Simulation summary

[HSE06] wurtzite GaN (P63mc), Sb on Ga's site, charge +1, spin 1/2, about C3v symmetry, nucleus: Ga with 4 N at 1.94 to 1.98 Å, 7.34 Å from the atom with the most spin: nuclear quadrupole coupling constant (NQCC) of gallium-69 = 8.92 MHz, quadrupolar asymmetry parameter η_Q = 0.00, spin-up minus spin-down electron count in the atom's Voronoi cell = 0.001 electrons